Computed values

## beta-Ga2O3 (C2/m) containing 3.2×10²¹ vanadium atoms per cubic centimeter in place of 8.33% of its gallium atoms, ordered array of neutral impurities, 6 nearest-neighbor O, pure host's r2SCAN lattice, spin-orbit coupling neglected
TASK on r2SCAN geometries results
remark: not checked against measurements
first moment of the lowest minority-spin V d conduction-band level above the VBM: 5.56 eV
onset of the lowest minority-spin V d-derived states in the conduction band above the VBM: 5.32 eV
top of the lowest V d level for minority spin inside the conduction band, VBM-referenced: 5.68 eV
occupation of the lowest V d level in the conduction band in the minority-spin channel: 0.0 %
V contribution to the lowest V d level in the conduction band, minority-spin channel: 86 %